Calculated properties

| Formula | Symmetry | System | Method | Remark | Result |
|---|---|---|---|---|---|
| molybdenum film growth reaction MoBr4(g) + 2 BH3(g) → Mo(s) + 2 BHBr2(g) + 2 H2(g) | - | - | ωB97M-V with measured sublimation enthalpies | this method missed its lab check | change in enthalpy on reaction, ΔH, at 298 K -3.17 eV |
| titanium disilicide | #70 | freestanding 1.7 nm thick membrane with (001) surface orientation, made, a shortest and c longest, 8 atomic planes, 5.1 ordered O adatoms per nm² on the top side, I ∥ [100] at 300 K | RPBE on rescaled r2SCAN geometries | not checked against measurements | width-normalized ballistic conductance at ΔEF = -0.2 eV 12.2 G₀/nm; width-normalized ballistic conductance at ΔEF = -0.1 eV 11.9 G₀/nm; width-normalized ballistic conductance at ΔEF = +0.1 eV 10.9 G₀/nm; width-normalized ballistic conductance at ΔEF = +0.2 eV 11.2 G₀/nm |
| polar orthorhombic (Pca2_1) Hf0.5Zr0.5O2, Ge on 6.25% of cation sites, uncompensated O vacancies on 3.12% of O sites | - | σ = 0, single SQS configuration, Hf15Zr15Ge2O62 | HSE | not checked against measurements | mean static dielectric constant at fixed strain 23.3; mean optical dielectric constant 4.58; static dielectric constant along the long a axis at fixed strain 21.5; static dielectric constant along b at fixed strain 23.6; static relative permittivity εr along the polar c-axis at constant strain 24.7 |
| pristine NiAl (110) facet | - | surface Al atom (bonded to 6 Ni and 3 Al, and to C of the adsorbate; 0.1 Å below the adsorbate-free surface's top heavy atom) beside reacted hexafluorobutadiene (split into 2 × F (on Al) and C4F4 (on Al and Ni)), adsorbed at an areal density of 1.08/nm² | r2SCAN+rVV10 | other products may be lower | minimum Al–Ni bond length 2.43 Å; max. Al-Ni bond distance 2.54 Å; length of the shortest aluminum–aluminum bond 2.79 Å; Al-Al bond length (max) 2.89 Å; distance from surface Al to the bonded C atom of the adsorbate 2.25 Å |
| amorphous InGaZnO4 | - | O atom (bonded to 2 In, 1 Ga and 1 Zn; 3.98 Å from the defect) at an O vacancy (charge 0; the missing O was bonded to 2 In, 1 Ga and 1 Zn; nearest metals In at 1.9 Å, Zn at 2.0 Å, Ga at 2.0 Å, In at 2.1 Å and Zn at 3.3 Å) | HSE06 on r2SCAN geometries | such values missed their lab check; a learned potential made the glass | ¹⁷O NMR quadrupolar coupling parameter C_Q -3.14 MHz |
| AlCl3I* ⟶ AlCl3* + I* at the Al-terminated (110) facet of γ-phase TiAl | - | - | r2SCAN+rVV10//rev-vdW-DF2 | the same calculation in rev-vdW-DF2 missed its lab check; the slab's lower magnetic state isn't used | intrinsic activation energy of the surface step, from the adsorbed reactant 0.75 eV |
| Ta(HCl)(NH)Cl* → Ta(NH)Cl* + HCl* on the N-terminated ε-TaN(10-11) surface | - | - | harmonic transition-state theory on rev-vdW-DF2 | this method missed its lab check on barriers; only an estimate, as no saddle converged; a reactant or product has no intact minimum | log10 of the forward rate constant in s⁻¹ at 200 °C 9.0; log10 of the forward rate constant in s⁻¹ at 300 °C 9.7; log10 of the forward rate constant in s⁻¹ at 400 °C 10.2 |
| single adsorbed Cu atom on Cu(100) surface-alloyed with Ni to 25% of the top layer | - | - | transition-state theory on r2SCAN+rVV10 | not checked against measurements; the added element's arrangement is assumed; the prefactor is assumed, and may be tenfold off | atomic exchange rate per path, adatom with surface atom, at 25 °C 0.0070 s⁻¹; atomic exchange rate per path, adatom with surface atom, at 100 °C 6.4 s⁻¹; atomic exchange rate per path, adatom with surface atom, at 250 °C 15000 s⁻¹; atomic exchange rate per path, adatom with surface atom, at 400 °C 1.1e+06 s⁻¹ |
| fluorinated wz-ZnO(10-10), 11.9 F nm⁻² | - | ligand transfer F* + HCl → Cl* + HF, which hands Cl to a top Zn atom (originally bonded to 4 F and 1 O), surface unit cell of 1.34 nm² | rev-vdW-DF2//r2SCAN+rVV10 | not checked against measurements; the surface is metastable, as it has a lower form | adsorption energy before reaction (negative if bound) -0.27 eV; ΔEr from isolated reactants to desorbed products -0.53 eV; reaction energy from the separated reactants to the adsorbed products, before desorption -0.40 eV |
| aluminum | #225 | F interstitial migration | RPBE on rescaled r2SCAN geometries | not checked against measurements | Em (3D diffusion, without ZPE) 0.47 eV; 3D diffusion barrier with r2SCAN zero-point correction 0.47 eV |
| amorphous 1:2:1 indium-gallium-zinc oxide | - | O atom (bonded to 2 Ga and 1 Zn; 3.08 Å from the defect) at interstitial H (charge -1; as H on metal; nearest metals Ga at 1.6 Å, Ga at 2.4 Å, Ga at 2.7 Å, Ga at 2.8 Å and Zn at 3.4 Å) | HSE06 on r2SCAN geometries | such values missed their lab check; a learned potential made the glass; usually not the lowest form at this charge | ¹⁷O NMR quadrupolar coupling parameter C_Q 5.72 MHz |
| aqueous equilibrium [Cu(C2H5O7P2)(H2O)4]⁻ ⇌ [Cu(C2H5O7P2)(OH)(H2O)2]²⁻ + H2O + H⁺ | - | ligand, in any protonation state: 1-hydroxyethane-1,1-diphosphonate | r2SCAN-D4/SMD//B3LYP-D4 with 12 explicit outer waters | the same calculation in ωB97M-V/SMD missed its lab check; the method's mean absolute error on like measurements is 2.6 log units | pKa value at 25 °C 5.2 |
| amorphous Al2O3 with 7.2 OH per nm² | - | tetrakis(dimethylamido)molybdenum adsorbed on a full inhibitor layer of bis(dimethylamino)dimethylsilane (bound by SiMe2(NMe2)2 + H* → SiC4H12N* + C2H7N; 1.8 per nm²), 1.11 nm² cell | r2SCAN+rVV10 | one patch of a glass that a learned potential made; the slab has a lower form | interatomic distance of the closest molecule–inhibitor hydrogen–hydrogen pair 2.25 Å; height of the precursor Mo atom above the topmost heavy atom of the undisturbed layer 3.2 Å; net QTAIM (Bader) charge of the adsorbed species 0.01 e |
| pristine iridium (111) substrate | - | surface Ir atom (bonded to 9 Ir, and to O of the adsorbate; 0.1 Å above the adsorbate-free surface's top heavy atom; one of 2 alike) beside the adsorbed product of the step MoO2Cl2 → MoO2Cl* + Cl*, adsorbed at an areal density of 0.98/nm² | PBEsol ΔSCF on r2SCAN+rVV10 geometries | its lab check passed, but had no case like this; the product may have lower forms | EB(Ir 4f7/2) (EF = 0, calibrated to one experimental line) 60.68 eV; ΔEB(Ir 4f7/2) relative to the substrate line -0.13 eV |
| the (31-41) twin boundary in AlB2-type TiB2 | - | - | r2SCAN + Landauer transport | this method missed its lab check on pure metals' clean boundaries | area-normalized resistance 4.02 fΩ m²; average reflection probability R 58.3 %; areal Landauer conductance 0.1450 ×10¹⁵ S/m² |
| Ta | Im-3m | Ni migration by the vacancy mechanism, path: the lowest for long-range travel, on Ta's site, paired with a vacancy of Ta | GGA-PBEsol | this method missed its lab check | Em(ΔV/V0 = -1.5%, hydrostatic strain) 1.442 eV; Em(ΔV/V0 = +1.5%, hydrostatic strain) 1.347 eV; lowest migration barrier over all orientations under -2% biaxial strain in the (110) plane 1.374 eV; lowest migration barrier over all orientations under +2% biaxial strain in the (110) plane 1.269 eV; diffusion barrier for the most favourable orientation under uniaxial [100] loading, strain -1% 1.407 eV; diffusion barrier for the most favourable orientation under uniaxial [100] loading, strain +1% 1.393 eV |
| cristobalite-like germanium diselenide | #122 | Y dopant on a Ge site | DD-RSH-CAM | this method missed its lab check | (1+/1-) transition level above the valence band 0.88 eV; (1+/1-) transition level below the conduction band 1.99 eV |
| polar Pca2₁ phase of Hf0.5Zr0.5O2 with 6.25 cat.% Si | - | (111)-oriented film at -1% epitaxial strain, biaxial, one Hf15Zr15Si2O64 special quasirandom structure, uniform switching through the Pbcm phase, oxygen ions passing through the cation planes | GGA-PBEsol | the same calculation in r2SCAN+rVV10 missed its lab check; real films switch at far lower fields | Ec (intrinsic, max. path slope, forward) 19.8 MV/cm; intrinsic coercive field from the maximum slope of the switching path, backward 21.7 MV/cm |
| trisilylamine adsorbed on amorphous HfO2 with 6.7 OH per nm² | - | molecularly adsorbed at 0.84 per nm² | rev-vdW-DF2//r2SCAN+rVV10 | not checked against measurements; one small patch, and a learned potential made the glass | adsorption energy, negative when adsorption is favourable -0.69 eV |
| cubic yttrium oxide | #206 | N dopant on an O site, charge +3, spin 1, about C1 symmetry, nucleus: Y with 6 O at 2.13 to 2.63 Å, 3.39 Å from the atom with the most spin | r2SCAN on HSE06 geometries | this charge is never the stable one; the isotropic part lacks core polarization | isotropic hyperfine constant a of yttrium-89 -2.65 MHz; A_dip(⁸⁹Y) (A∥ = A_iso + 2A_dip) -0.60 MHz |
| ditantalum nitride | #164 | randomly distributed N vacancies, N-site fraction 9%, overall site fraction 3.0/100 | GGA-PBEsol | - | typical N–N nearest-neighbor distance 3.05 Å; typical nearest-neighbor distance from N to Ta 2.15 Å; typical Ta–Ta nearest-neighbor distance 2.94 Å |
| bare hexagonal La2O3(0001) | - | reaction Hf(NMe2)4 → Hf(NMe2)3* + NMe2* (dissociative adsorption), surface cell area 1.20 nm² | r2SCAN+rVV10 | - | ZPE(adsorbed state before reaction) − ZPE(separated reactants) 0.00 eV; ZPE correction to the reaction energy, separated reactants → product 0.00 eV |
| interstitial H near the interface of amorphous HfO2 on amorphous In2O3 | - | 0.9 Å into the amorphous HfO2 from interface 2, bonded to 1 O at charge +1, bonded to 2 In at charge -1 | HSE | one site in one model; one charge is only metastable; not converged with the cell's size; this method missed its lab check | ε(+1/-1) − E_VBM, a-In2O3 3.92 eV; trap depth below the conduction band of amorphous In2O3, +1/-1 transition -1.88 eV; ε(+1/-1) − E_VBM, a-HfO2 3.93 eV; trap depth below the conduction band of amorphous HfO2, +1/-1 transition 1.63 eV |
| gaseous Sn(O2CH)2⁻ | - | doublet, rearranged, anion of: bis(formato)tin | ωB97X-D3(BJ) | - | minimum interatomic separation between Sn and O 2.189 Å |